Task: estimate the SG4 result for the (101) surface of Li2CuSn2 (I41/amd) (8.6 Å film) (remark: doubtful: it includes the strain energy of another functional's geometry).
Answer: surface energy γ 0.83 J/m²

Q: What does DFT (r2SCAN) give for Be substituting for Mg (site 2 of 2) in Mg2Cd3Zn3S8 (Pm) (1 in 4)?
A: The calculated largest energy gap near the Fermi level is 2.299 eV and the calculated ε(lowest unoccupied) − ε(highest occupied) is 2.299 eV.

Q: What does DFT-LDA give for selenium replacing carbon (site 3 of 3) in AgC<sub>4</sub>N<sub>3</sub> (silver tricyanomethanide) (Cm) (1 in 16) (remark: doubtful: it includes the strain energy of another functional's geometry)?
A: The substitution energy is 1.71 eV.

Task: estimate the rev-vdW-DF2 result for silicon replacing aluminum (site 2 of 3) in ordered In<sub>0.25</sub>Al<sub>0.75</sub>P (Pm) (1 in 12).
Answer: calculated largest energy gap near the Fermi level 1.503 eV and calculated ε(lowest unoccupied) − ε(highest occupied) 0.000 eV

Q: What does DFT-LDA give for ordered Ca<sub>2</sub>Sn<sub>0.5</sub>Ge<sub>0.5</sub>Te<sub>3</sub> (C2/m)?
A: The polycrystalline shear wave velocity is 2.362 km/s and the θ<sub>D</sub> from elastic constants is 251.7 K.

Q: What does DFT (PBEsol) give for Na substituting for Si in TaSi2 (P3112) (1 in 18)?
A: The substitution energy is 3.37 eV.

Task: estimate the r²SCAN+D3(BJ) result for vanadium replacing tantalum in Ta<sub>2</sub>PdS<sub>6</sub> (C2/m) (16.7% V).
Answer: cell parameter a 11.82 Å, b-axis length 3.243 Å, unit cell dimension c 9.918 Å, mean distance between the dopant and its 7 nearest neighbours 2.422 Å and relative variation of the volume per atom -1.533 %

Q: What does hybrid DFT (HSE06) give for the (100) surface of β-RbCrCl3 (C2/m) (12.0 Å film) (remark: not the ground state; doubtful: the cells may differ in a second way, such as a distortion that only some of them made, so their differences needn't come from the stated change)?
A: The calculated band gap is 3.07 eV.

Q: What does HSE06+D3 give for a 2D form of LaFAt<sub>2</sub> (R3m) (4 layers)?
A: The cleavage energy is 0.17 J/m².

Q: What does r²SCAN+D3(BJ) give for the neutral antimony vacancy in Cs<sub>2</sub>SnSb<sub>2</sub> (C2/c) (30-atom cell)?
A: The cell spin magnetic moment is 1 μB and the largest local magnetic moment (spin contribution) is 0.147 μB.

Q: What does DFT (PBEsol) give for the (100) face of BaMnAs<sub>2</sub>O<sub>8</sub> (C2/m) (4.0 Å film) (remark: not the ground state)?
A: The surface energy γ is 1.18 J/m².

Task: estimate the DFT (r2SCAN) result for Au substituting for Pt (site 2 of 2) in V5Pt4Pd (P4/mmm) (12.5% Au).
Answer: cell parameter a 2.685 Å, unit cell dimension c 19.58 Å, mean distance between the dopant and its 12 nearest neighbours 2.743 Å and relative variation of the volume per atom 0.755 %

Task: estimate the DFT (PBEsol) result for silicon replacing titanium in Ti<sub>2</sub>Rh (I4/mmm) (1 in 18).
Answer: density of electronic states g(E) within roughly 0.4 eV on either side of the Fermi level 0.654 states/eV per atom

Q: What does hybrid DFT (HSE06) give for the (100) face of CaAl<sub>2</sub>Te<sub>4</sub> (I422) (4.0 Å film)?
A: The EA is 3.17 eV.

Q: What does PET-OMAD-S+D3(BJ) (machine-learned potential) give for RhPSe (P2<sub>1</sub>3)?
A: The formation energy from the elements is -0.74 eV atom⁻¹.

Task: estimate the r²SCAN+SOC result for Mg2ScPd2 (P-3m1).
Answer: calculated band gap 0.00 eV

Q: What does DFT (PBEsol) give for bismuth replacing platinum in Pt<sub>3</sub>In<sub>2</sub> (P6<sub>3</sub>/mmc) (1 in 24)?
A: The substitution energy is 2.02 eV.

Q: What does PET-OMat-S (machine-learned potential) give for the neutral zirconium vacancy (site 1 of 3) in Hf<sub>4</sub>Zr<sub>3</sub>C<sub>2</sub>N<sub>5</sub> (P1) (42-atom cell, from the pure elements)?
A: The defect formation energy is 2.69 eV.

Q: What does DFT (PBEsol) give for Sr2GeAsSb (P-1) (remark: doubtful: it relaxed to a cell whose proportions differ from the given one's by over 8%)?
A: The formation energy from the elements is -0.76 eV atom⁻¹.

Q: What does hybrid DFT (HSE06) give for Se substituting for Br in PdBr2 (P42/mnm) (6.25% Se)?
A: The density of electronic states g(E) within roughly 0.4 eV on either side of the Fermi level is 0.215 states/eV per atom.

Q: What does DFT (r2SCAN) give for Ca<sub>2</sub>TaIr<sub>4</sub>Ga<sub>3</sub> (C222)?
A: The density of electronic states g(E) within roughly 0.4 eV on either side of the Fermi level is 0.455 states/eV per atom.

Task: estimate the LAK result for MnPd<sub>2</sub>Al<sub>4</sub> (C2/m).
Answer: net magnetic moment μ 0.53 μ_B/atom

Q: What does DFT-LDA give for a sheet of ScBi2SbSe6 (Cm) (2 layers)?
A: The effective mass of electrons is 0.22 mₑ.

Task: estimate the DFT (r2SCAN) result for Ca<sub>3</sub>ZnAl<sub>3</sub>Ge<sub>2</sub> (P-62m).
Answer: formation energy from the elements -0.51 eV atom⁻¹